Calculated properties

Cd1 O4 Sn1 Zn1 [P2/m] by HLE16 => electron effective mass m* 0.26 m_e
Mg1 S4 V2 [Pnnm] by GGA-PBEsol (remark: doubtful) => electron effective mass m* 0.86 m_e
ordered Mg₀.₂₅Cd₀.₂₅Zn₀.₂₅Hg₀.₂₅Te [Pmm2], [010] axis strained uniaxially by +1% by r²SCAN => electron effective mass m* 0.10 m_e
Mg1 Mn2 Nb1 O6 [P1] by HSE12 (remark: doubtful) => electron effective mass m* 3.13 m_e
Ag1 La1 O1 Se1 [P4/nmm] by GGA-PBEsol => electron effective mass m* 0.24 m_e
C₁₈H₁₀Cl₂O₂S₂ [P1̄], [100] axis strained uniaxially by +0.75% by rVV10 (remark: doubtful) => electron effective mass m* 4.82 m_e
beta-berlinite (AlPO₄), biaxially strained by +2% in the (0001) plane by GGA-PBEsol => electron effective mass m* 0.54 m_e
Ga2Si2O7 [C2/m], -1.2% uniaxial strain along [001] by GGA-PBEsol => electron effective mass m* 0.38 m_e
K1 O1 Tl1 [C2/m] by GLLB-SC => electron effective mass m* 0.49 m_e
C10H8Br2Cl2As2Pt [P-1] by r²SCAN => electron effective mass m* 0.79 m_e
X2-Y2SiO5 [C2/c] by r²SCAN => electron effective mass m* 0.59 m_e
C6H17SbN2O5 [P-1] by rVV10 => electron effective mass m* 1.25 m_e